| formula | symmetry | case | method | remark | result |
|---|---|---|---|---|---|
| rhombohedral KHSe | R3m | - | optPBE-vdW | - | conduction-band effective mass 0.34 mₑ |
| tetragonal Au2AlBSe4 | I-4 | - | DFT-LDA | doubtful: the gap is so narrow that the bands may be inverted | conduction-band effective mass 0.05 mₑ |
| Si3Te4 | R-3m | - | r2SCAN+rVV10 | - | frequency of the lowest Γ-point optical mode (negative values denote imaginary frequencies) 39.48 cm⁻¹ |
| tetragonal Ba2Sr2Pd | P4/mmm | - | DFT (PBEsol) | - | intrinsic resistivity at 300 K 37.3 micro-ohm cm |
| rhombohedral FrYSe2 | R-3m | +0.8% uniaxial deformation along [11-20] | mBEEF | - | volume per atom 34.2 Å3/atom |
| monoclinic CdSbP | C2 | - | r2SCAN-L | doubtful: it includes the strain energy of another functional's geometry | E_form -0.06 eV atom⁻¹ |
| trigonal Au2Al3 | P-3m1 | - | HSE06 hybrid DFT | - | D(E) averaged from about 0.2 eV below to about 0.2 eV above E_F 0.255 states/eV per atom |
| orthorhombic Sc3Ni6Zn2In | Immm | - | SevenNet-0 (machine-learned potential) | - | G_VRH 12.35 GPa; Hill Young's modulus E_H 35.83 GPa; highest Γ-point phonon frequency of the simulation cell 209.9 cm⁻¹; Poisson's ratio (Voigt–Reuss–Hill average) 0.450; longitudinal sound speed in the polycrystalline material 4.393 km s⁻¹; aggregate shear-wave velocity V_S 1.323 km s⁻¹ |